DFT results

Ag2P2O7 (space group C2/m, No. 12)
functional: HSE
lowest optical phonon at the zone centre (negative if imaginary): 18.37 cm⁻¹

Cs2SiS3 (space group C2/m, No. 12), -2.25% [010] uniaxial strain
functional: r²SCAN
volume: 33.3 Å³ per atom